Calculated properties

1. *Ir(CH₂CHCH₂)(CO)₃ → *Ir(CH₂CHCH)(CO)₃ + *H on NH*-precovered Ir(211), 7.7 NH* nm⁻², lateral cell area: 1.82 nm²: r2SCAN+rVV10//rev-vdW-DF2 (remark: the same calculation in rev-vdW-DF2 missed its lab check on clean surfaces' barriers; an adsorbed state may be short-lived; it may split as it lands; the barrier may be far too high, as the path may not begin at the reactant's lowest pose; the barrier may be far too high, as the top wasn't joined to the reactant; no saddle, as the path falls straight to the products; further bonds break past the saddle) energy of the proposed path's top above the adsorbed reactant 1.08 eV
2. W₂C in No. 162, Ga in solid solution, chemical potentials bounded by the elemental phases or spontaneous vacancy formation, competing compounds not considered: optB86b-vdW on r2SCAN geometries (remark: not checked against measurements) equilibrium activation energy of diffusion as an interstitial, from its most stable site (W-rich) 4.06 eV, equilibrium activation energy of diffusion as an interstitial, from its most stable site (C-rich) 4.14 eV
3. hydroxylated α-Al2O3(0001), with 5.1 terminal OH and 5.1 bridging OH per nm², reaction O-H* + SiH(NMe2)3 → O-SiH(NMe2)2* + HNMe2 (first ligand exchange), 1.37 nm² cell: r2SCAN+rVV10 length of the new Si-O bond in the product 1.62 Å
4. Ru₂Al₃ in No. 139, interstitial He (Heᵢ) diffusion, at the top of the highest barrier on the 3D diffusion pathway, 2 Ru and 2 Al neighboring He: r2SCAN meta-GGA shortest He-Ru distance 1.75 Å, shortest He-Al distance 2.04 Å, distance of He from the nearest ideal Ru site 1.60 Å, length of He's hop 1.51 Å
5. reaction MoO2(acac)2* → MoO2(acac)* + acac* on Mo(321) precovered with 5.4 CO per nm², 1.67 nm² cell, acac: acetylacetonate: harmonic transition-state theory on rev-vdW-DF2 (remark: this method missed its lab check on clean surfaces' barriers; the surface itself rearranges; the layer rearranges into a higher form than its reference, and a lower one may exist; DFT didn't follow the whole path; may be too fast, as any rise to the separated fragments isn't counted) log10 of the forward rate constant in s⁻¹ (200 °C) 4.5, log10 of the forward rate constant in s⁻¹ (300 °C) 6.0, log10 of the forward rate constant in s⁻¹ (400 °C) 7.1, log10 of the reaction probability per collision from the gas (300 °C, if the layer doesn't block it) 0.0
6. InAlP2 in P-4m2, W on In's site: r2SCAN with HSE06 band edges zero phonon line (hole capture at charge 0) 1.41 eV, relaxation energy (hole capture at charge 0) 0.09 eV, emission width at 300 K (hole capture at charge 0) 0.16 eV
7. interstitial carbon near the 4H-SiC(11̄00)/SiO₂ interface, within the a-SiO₂ film, 5.1 Å away from interface no. 2, (1 O, 1 Si)-coordinated at net charge +2, (1 O, 2 Si)-coordinated at net charge -2: TASK (remark: one site in one model; includes a wider rearrangement of the stack; the defect moves or rebonds away from this site; not converged with the cell's size; the same calculation in HSE06 missed its lab check) effective correlation energy U (charge +1) -0.38 eV
8. amorphous Ga-Zn mixed oxide with a molar Ga-to-Zn ratio of 5:1, O atom (bonded to 3 Ga; 3.73 Å from the defect) at interstitial H (charge -1; as a hydroxyl; nearest metals Zn at 2.3 Å, Ga at 2.3 Å, Ga at 2.4 Å, Ga at 2.7 Å and Ga at 3.0 Å): r2SCAN meta-GGA (remark: not checked against measurements; a learned potential made the glass; metals trap two of the electrons; includes a lasting rearrangement of the glass; without the cell's charged background, about 0.2 eV higher per unit of positive charge; with the core hole its sign may differ) initial-state O 1s binding-energy shift (relative to its element's mean in the defect-free film) -0.38 eV, initial-state O 1s binding-energy shift (relative to the same atom without the defect) -0.22 eV
9. m-ZrO₂, Ta-Ca pair (Ta_Zr–Ca_Zr), q = -1: r2SCAN meta-GGA Bader charge of O (one atom 0.7 Å from the defect's centre) -1.21 e, Bader charge of O (one atom 2.3 Å from the defect's centre) -1.28 e, Bader charge of O (one atom 2.4 Å from the defect's centre) -1.27 e, Bader charge of O (one atom 2.6 Å from the defect's centre) -1.35 e, Bader charge of Zr (one atom 2.8 Å from the defect's centre) 2.65 e, Bader charge of O (mean over 2 atoms 3.0 Å from the defect's centre, the lower in value of 2 sorts there) -1.34 e
10. Ru(acac)3 adsorbed on hydroxylated anatase TiO2(001), with 4.7 terminal OH per nm², coverage 0.39 per nm², intact: rev-vdW-DF2//r2SCAN+rVV10 (remark: not checked against measurements; the gap nearly closes, so it's sensitive to the cell and method; the real surface's reconstruction is left out) adsorption energy (negative if bound) -1.24 eV
11. 4H-SiC, Si-Al pair (Si_C–Al_Si), on the quasi-cubic site of C and the quasi-cubic site of Si, net spin 1 μB at charge 0 and 0 μB at charge -1: HISS (remark: the pair isn't bound at some charges; this method missed its lab check) transition level above valence band (0/-1) 1.72 eV, transition level below conduction band (0/-1) 1.96 eV
12. dissociation step *Hf(NH₂)Br₃ → *HfBr₃ + *NH₂ on the (100) facet of HfN terminated by both Hf and N: optB88-vdW//rev-vdW-DF2 (remark: the same calculation in rev-vdW-DF2 missed its lab check) activation barrier from the adsorbed reactant 1.47 eV
13. adsorbate-free Ge(100) with buckled Ge-Ge dimers in a p(2×2) arrangement, surface Ge atom (bonded to 3 Ge, and to P of the adsorbate; 0.5 Å below the adsorbate-free surface's top heavy atom) beside reacted PCl3 (split into Cl2P (on Ge) and Cl (on Ge)), θ = 0.78 nm⁻²: r2SCAN ΔSCF on r2SCAN+rVV10 geometries (remark: its lab check passed, but had no case like this; a 3p hole stands in for the 3d one; other products may be lower) core-level Ge 3d5/2 binding energy (from the vacuum level of the adsorbate-free surface, calibrated to one measured line) 33.97 eV, core-level Ge 3d5/2 binding-energy shift (relative to the substrate's own line) 0.17 eV, initial-state part of the Ge 3d5/2 shift (relative to the substrate's own line) 0.12 eV, final-state (screening) part of the Ge 3d5/2 shift (relative to the substrate's own line) 0.05 eV
14. In-Ga-Zn oxide (amorphous, 4:1:1 metal atomic ratio), O atom (bonded to 3 In and 1 Ga; 3.10 Å from the defect) at an O vacancy holding one H (charge +1; as H on metal; the missing O was bonded to 3 In and 1 Zn; nearest metals In at 2.2 Å, In at 2.3 Å, Zn at 2.5 Å, In at 2.6 Å and Ga at 3.3 Å): LAK on r2SCAN geometries (remark: such values missed their lab check; a learned potential made the glass) quadrupole coupling C_Q of ¹⁷O 2.88 MHz
15. ferroelectric orthorhombic HfO₂ (space group Pca21) with 1.56% of the anion sites occupied by N and 1.56% by H, fully relaxed (zero stress), Hf₃₂O₆₂NH supercell, single ferroelectric domain, Voigt axes 1 ∥ long lattice vector and 3 ∥ P counted from fluorite: r2SCAN meta-GGA (remark: not checked against measurements) piezoelectric constant e33 -1.08 C/m², piezoelectric constant e31 -1.73 C/m², piezoelectric constant e32 -1.42 C/m², piezoelectric constant e15 -0.28 C/m², piezoelectric constant e24 0.59 C/m²
16. clean (1̄11)-oriented monoclinic HfO₂ surface, F atom (in C5HF6O2; bonded to C, and to Hf of the surface) of reacted hexafluoroacetylacetone (enol) (split into C5HF6O2 (on Hf) and H (on O)), θ = 0.76 nm⁻²: r2SCAN ΔSCF on r2SCAN+rVV10 geometries (remark: not checked against measurements; other products may be lower) core-level F 1s binding-energy shift (relative to F bonded to C in gaseous Hhfac, a mean over 3 such atoms) -0.81 eV, initial-state part of the F 1s shift (relative to F bonded to C in gaseous Hhfac, a mean over 3 such atoms) 0.77 eV, final-state (screening) part of the F 1s shift (relative to F bonded to C in gaseous Hhfac, a mean over 3 such atoms) -1.58 eV
17. alpha-GaN, Mn-As pair (Mn_Ga–As_N), most stable geometry for each charge state: DD-r2SCAN (remark: not checked against measurements) lowest principal value of the elastic dipole (positive if it expands the crystal) (charge 0) 13.7 eV, middle principal value of the elastic dipole (positive if it expands the crystal) (charge 0) 26.4 eV, highest principal value of the elastic dipole (positive if it expands the crystal) (charge 0) 26.4 eV
18. hydroxylated α-cristobalite SiO₂(101) with 4.9 single silanols per nm², reaction O-SnMe(NMe2)2* + O3 → O-Sn(NMe2)2(OOOMe)* (oxidant's insertion; following O-H* + SnMe(NMe2)3 → O-SnMe(NMe2)2* + HNMe2; the grafted Sn is bonded to one O of the surface), lateral cell area of 1.63 nm²: HSE06-D3(BJ)//r2SCAN+rVV10 (remark: not checked against measurements; a spin crossing wasn't calculated; a structure isn't fully relaxed; its electronic state is in doubt; one determinant describes ozone poorly; the surface has already gained unpaired spins) activation barrier (from the adsorbed state) 1.25 eV
19. gas-phase dissociative ionization e⁻ + Cr(C2Me2)(CO)4 → Cr(CO)4⁺ + MeC≡CMe + 2 e⁻, C2Me2: 2-butyne: PBE0-D3(BJ)//ωB97X-D3(BJ) (remark: not checked against measurements; a ground state's spin is unsure) thermochemical threshold energy at 0 K 9.02 eV
20. amorphous In-Zn mixed oxide with a molar In-to-Zn ratio of 5:1, 12 O atoms (those within 4 Å of the defect) at an O vacancy (charge 0; the missing O was bonded to 2 In and 1 Zn; nearest metals Zn at 1.7 Å, In at 2.1 Å, In at 2.5 Å, Zn at 2.7 Å and In at 3.0 Å): r2SCAN meta-GGA (remark: not checked against measurements; a learned potential made the glass; it may ionize in a larger cell) mean initial-state O 1s binding-energy shift (relative to the same atoms without the defect) 0.18 eV
21. Ti(CH₃)Cl₃* → Ti(CH₂)Cl₃* + H* over Si-terminated C54-TiSi₂(111) in the presence of 17.6 H per nm², lateral cell area: 1.36 nm²: optB88-vdW//rev-vdW-DF2 (remark: the same calculation in rev-vdW-DF2 missed its lab check on clean surfaces' barriers; the layer has a lower arrangement that the search missed; the surface itself rearranges; the layer rearranges into a higher form than its reference, and a lower one may exist; the search may have missed a lower arrangement of the layer; may include a further rebuilding of the surface; the clean surface was searched harder than the layer) energy of the transition state less that on the clean surface, both relative to the gas 0.99 eV
22. cyclo[CH(SiH)CHCHCHCH](ads) on Mo₅Si₃(110), Si-terminated: rev-vdW-DF2 shortest bond from adsorbate Si to surface Si 2.41 Å, shortest bond from adsorbate Si to surface Mo 2.52 Å, shortest bond from adsorbate C to surface Si 1.93 Å, Si-H bond length within the adsorbate 1.50 Å, Si-C bond length within the adsorbate 1.92 Å, longest C-C bond length within the adsorbate 1.56 Å
23. aqueous [Ba(C₂O₄)(H₂O)₈] complex, tricapped trigonal prismatic, singlet, ligand bound by 1 carboxyl O; ligand, in any protonation state: oxalate: B3LYP-D4/C-PCM with no outer waters zero-point energy 559.5 kJ/mol
24. amorphous Ga-Zn mixed oxide with a molar Ga-to-Zn ratio of 1:1, O atom (bonded to 2 Ga and 1 Zn; 2.88 Å from the defect) at an O vacancy holding one H (charge +1; as H on metal; the missing O was bonded to 1 Ga and 3 Zn; nearest metals Zn at 1.7 Å, Zn at 2.0 Å, Ga at 2.1 Å, Zn at 2.9 Å and Ga at 3.4 Å): LAK on r2SCAN geometries (remark: such values missed their lab check; a learned potential made the glass) quadrupole coupling C_Q of ¹⁷O 5.07 MHz